Calculated properties

According to HSE06, InAl2N3 (Cmc21) (elements: metals) has an energy of the cheapest swap of two unlike atoms of 0.88 eV.
According to r2SCAN+rVV10, stannite CuZn2InS4 (I-42m) (elements: metals) has an energy of the cheapest swap of two unlike atoms of 0.26 eV.
According to r²SCAN, ScTiN2 (R-3m) (elements: metals) has an energy of the cheapest swap of two unlike atoms of 0.25 eV.